According to HSEsol, a substitutional tungsten impurity at the titanium site in monoclinic TiCuAl₂ (Cm, No. 8) (substituted fraction x = 1/9) has a mean density of states in a window of roughly ±0.4 eV centred on E_F of 0.466 states/eV per atom.

At the HSE06 hybrid DFT level, a neutral missing zirconium atom (7-fold site) in hexagonal Zr₅AlSn₃ (P6₃/mcm, No. 193) (36-atom supercell) shows a mean density of states in a window of roughly ±0.4 eV centred on E_F of 0.550 states/eV per atom.